Simulation summary

Calculations on the Si(OCH3)3(CH2CH2CH3)···cyclo[OSiH2OSiH2] reactant complex leading to Si(OCH3)2(CH2CH2CH3)(OSiH2OSiH2OCH3) in the gas phase (singlet; second reactant: a molecular model of a siloxane ring of two Si; surface modeled: silica) with ωB97X-D3(BJ) yield a Si-O distance (shorter bond that the reaction breaks) of 1.68 Å, a Si-O Mayer bond order (shorter bond that the reaction breaks) of 0.95, a Si-O distance (longer bond that the reaction breaks) of 1.70 Å, a Si-O Mayer bond order (longer bond that the reaction breaks) of 0.94, a Si-O distance, shorter of the reaction's new bonds of 2.13 Å and a Mayer BO of the shorter Si-O bond created by the reaction of 0.32.
Calculations on gaseous SiI2 with PBE0-D3(BJ) yield a μ of 0.64 D, a HOMO eigenvalue of -7.15 eV, a calculated HOMO/LUMO gap, ΔE(H-L) of 3.88 eV, an E_ZPE of 4.7 kJ/mol and an entropy S°(T) at T = 298 K of 320 J/(mol K).
With PBEsol with a finer k-mesh on r2SCAN+rVV10 geometries, we obtain for the short-circuited Mo(110)/Pca2_1-Hf0.5Zr0.5O2(001)/Mo(110) heterostructure (8 cation planes thick, ordered alloy, bcc Mo strained to fit the film, abrupt single-domain model, polarization counted from cubic fluorite, with 1/2 N added for each outermost cation at its top interface) (remark: not checked against measurements) a [E(P↑) − E(P↓)]/A of -0.17 J m-2.
With rev-vdW-DF2, we obtain for a MoSSe/MoSe2 heterobilayer with AbA BaB stacking (MoSSe on top, S-Mo-Se from bottom to top) (sites lettered from the bottom, anions in capitals, strained to a common lattice) (remark: not checked against measurements) an electrostatic potential offset between vacuum plateaus (top minus bottom) of 629.0 mV, an interlayer C-mode frequency (rigid-layer approximation) of 18.6 cm^-1 and an interlayer breathing frequency ωLB in the rigid-layer model of 33.2 cm^-1.
With RPBE//rev-vdW-DF2, we obtain for an adlayer of Cp on Al/Ni-terminated NiAl(110) (0.94 nm² cell) (remark: not checked against measurements; a forced packing, past saturation) an average formation energy per adsorbate at a coverage of 6.4 nm⁻², relative to gas-phase CH4 and H2 of 8.88 eV.
With RPBE//rev-vdW-DF2, we obtain for the reaction RuOF4* + B* → RuOF3* + BF* on the Ru(0001) surface (remark: this method puts whole depositions too far uphill) a ΔEr (each adsorbed species calculated separately) of -2.07 eV.
With HSE06, we obtain for wurtzite Al0.75Sc0.25N containing 4.17 at.% lutetium relative to total cations (stress-free, one quasi-random Al34Sc12Lu2N48 cell) an open-circuit longitudinal sound velocity along the c axis of 8.71 km/s.
Calculations on the gas-phase dissociation Rh(allyl)(CO) → Rh(CO) + allyl with ωB97M-V//ωB97X-D3(BJ) (remark: not checked against measurements; unsure, as CCSD(T) disagrees) yield a bond dissociation energy (BDE) at 0 K of 2.71 eV.
With LDA, we obtain for ZnO in the wurtzite structure ((0001) film at +3% biaxial strain, single domain) (remark: not checked against measurements; may be wrong, to judge by measurements) a d33,eff of a clamped film along the film normal of 10.22 pm/V.
Calculations on a surface Si atom (bonded to 3 O, and to C of the adsorbate; 1.4 Å below the adsorbate-free surface's top heavy atom) beside reacted AlMe3 (split into C2H6Al (on O) and CH3 (on Si)) on dried a-SiO2 with strained, exposed Si atoms and 1.4 free OH groups per nm² (coverage 0.69 per nm²) with r2SCAN+rVV10 (remark: one small patch, and a learned potential made the glass; the surface is metastable, as it has a lower form; other products may be lower) yield a shortest Si–O bond of 1.61 Å, a longest Si-O bond distance of 1.72 Å and a Si–C(ads) bond length of 1.84 Å.
With ωB97X-D3(BJ), we obtain for gaseous AsH(vinyl)⁺ (singlet, cation of: hydrido(vinyl)arsenic) a zero-point energy of 1.364 eV, a lowest normal-mode frequency (harmonic) of 213 cm^-1 and a highest normal-mode frequency (harmonic) of 3250 cm^-1.
With r2SCAN ΔSCF on r2SCAN+rVV10 geometries, we obtain for a surface N atom (bonded to 5 Ti, and to Si of the adsorbate; level with the adsorbate-free surface's top heavy atom) beside intact adsorbed SiH3(NiPr2) on clean TiN(100) (coverage 0.86 per nm²) (remark: its lab check passed, but had no case like this) a N 1s binding energy (referenced to the Fermi level, calibrated to one measured line) of 397.44 eV, a binding energy offset of the nitrogen 1s photoemission peak from the substrate's own peak of 0.23 eV, a N 1s initial-state shift vs. the substrate line of -0.05 eV and a core-hole screening contribution to the N 1s BE shift relative to the substrate signal of 0.28 eV.
Calculations on gaseous ZrI4 (10 Pa in 100 Pa of N2) with ωB97M(2)//PBE0-D3(BJ) (remark: not checked against measurements) yield a log10 of the thermodynamic equilibrium fraction of formula units found as monomers at T = 100 °C of 0.0, a log10 of the thermodynamic equilibrium fraction of formula units found as monomers at T = 200 °C of 0.0, a log10 of the thermodynamic equilibrium fraction of formula units found as monomers at T = 300 °C of 0.0 and a log10 of the thermodynamic equilibrium fraction of formula units found as monomers at T = 400 °C of 0.0.
Calculations on the reaction GaCl* + 2 F* → Ga vacancy + GaF2Cl(g) at a top Ga atom (originally bonded to 6 F) on sixfold-coordinated site on GaF3(01-12) (2.01 nm² cell) with RPBE//r2SCAN+rVV10 (remark: not checked against measurements) yield a desorption energy (E_des) of the etch product of 1.78 eV.
With PBEsol (partly with r2SCAN force constants) + T-matrix and Boltzmann transport, we obtain for Ga at a substitutional site (Ga_Ge) in germanium-I (charge -1, no free-carrier scattering, 1e20 defects/cm³) (remark: the same calculation in r2SCAN missed its lab check on dopants that give free carriers; the host's gap nearly or wholly closes in this functional) a relative reduction in κph (300 K) of 6.0 % and an excess thermal resistivity at 300 K of 1.3 m K/kW.
Calculations on Si in place of one Co atom in the top plane of the Co/Si-terminated CoSi2(110) surface with rev-vdW-DF2 (remark: this method missed its lab check on pure metals) yield a substitution energy of Si for Co relative to solid Si and ferromagnetic bulk Co of 0.60 eV and an energy of the impurity at this site relative to the same kind of site 3.8 Å deep (negative means more stable here) of -1.38 eV.
With HSE06, we obtain for Co interstitial inside the layer of free-standing monolayer 1T-PtSe2 (remark: a charge is only barely stable) a charge state with the lowest formation energy at midgap EF of 0.00 e, a q_max (stable charge states) of 1 e and a most negative stable charge state of -1 e.
With transition-state theory on rev-vdW-DF2//r2SCAN+rVV10, we obtain for RuO4 adsorbed on a full inhibitor layer of 1,2,4-triazole (bound by triazole → C2H2N3* + ½ H2; 5.4 per nm²) on bare Cu(111) slab (1.48 nm² cell) (remark: not checked against measurements; it binds more strongly between the inhibitors; with estimated vibrations) an Arrhenius activation energy of molecular desorption at 250 °C of 0.30 eV, a log10 of the rate coefficient for molecular desorption in s⁻¹ at 150 °C of 11.8, a log10 of the rate coefficient for molecular desorption in s⁻¹ at 250 °C of 12.5 and a log10 of the rate coefficient for molecular desorption in s⁻¹ at 350 °C of 13.0.
Calculations on the reaction BaCl2(g) + e⁻ → BaCl⁺(g) + Cl(g) + 2e⁻ with CCSD(T)//ωB97X-D3(BJ) (remark: not checked against measurements) yield a thermochemical threshold at 0 K of 9.93 eV.
With ωB97M-V/SMD//B3LYP-D4, we obtain for the aqueous cleavage of the Si-H bond of Si(OSiH3)3-H (a cluster model of silicon's native oxide) by OH⁻ with N(CH3)4⁺ (3 further explicit waters, etchant at 1 mol/L, its parts already together, associative path) (remark: this method missed its lab check; the change with temperature is unreliable) a largest free energy barrier at 80 °C measured from the reactants or any preceding minimum of 55.8 kJ/mol and a common logarithm of the transition-state theory (TST) rate per bond per second with 1 molar pre-associated etchant at 80 °C of 4.6.
Calculations on oxygen in-diffusion at Ir(111) (1.7 O atoms/nm², from its most stable site on the surface to that up to 2.15 Å deep) with r2SCAN+rVV10 + harmonic transition-state theory on rescaled rev-vdW-DF2 geometries and vibrations yield a lg(k/s⁻¹) at 200 °C of -20.1, a lg(k/s⁻¹) at 300 °C of -14.4 and a lg(k/s⁻¹) at 400 °C of -10.4.
With harmonic transition-state theory on r2SCAN+rVV10//rev-vdW-DF2, we obtain for the reaction HCl* → Cl* + H* on Si-terminated C54-TiSi2(111) precovered with 10.3 Cl per nm² (1.36 nm² cell) (remark: the same calculation in rev-vdW-DF2 missed its lab check on clean surfaces' barriers; the layer has a lower arrangement that the search missed; the surface itself rearranges; counts from the reactant's rearranged layer; may include a further rebuilding of the surface; the saddle is mainly another motion than the bond's breaking) a common logarithm of the reaction probability per surface collision from the gas phase at 300 °C, layer blocking not included of -6.5.
Calculations on Cl on O's site next to a vacancy of O in alpha-Al2O3 [R-3c] (in its lowest form at each charge) with DD-r2SCAN (remark: the supercell may bias an open shell's anisotropy; not checked against measurements) yield a formation energy sensitivity to equibiaxial tensile strain in the (001) plane for the defect with charge 0, ∂E_form/∂ε of -366 meV/%, a dE_f/dε for uniaxial stress ∥ [100] (ε > 0 in tension, q = 0, min. over orientations) of -157 meV/% and a strain sensitivity of the defect formation energy under [100] uniaxial tensile stress, signed maximum over orientations (q = 0) of -85 meV/%.
Calculations on an ordered monolayer of the carboxylic acid C19H38O2 (R-COOH → RCOO* + H*, R = octadecyl, H* on a surface anion) on bare anatase TiO2(101) (3.45 molecules per nm², 2 per cell) with rev-vdW-DF2 yield a total number of gauche linkages in the tails of 0 per cell, a ⟨N_bonds⟩ (molecule–surface) of 1.5 per molecule and a bond length ⟨r(O_mol–Ti_surf)⟩ of 2.03 Å.